We ran PBEsol+D3(BJ) on the (001) surface of AuBe (P213) (11.6 Å film) and found that its electron work function is 4.27 eV. When zinc silicon nitride (11-20) (P3m1) (9.2 Å slab) is calculated with DFT-PBE, the surface formation energy is 0.90 J/m2.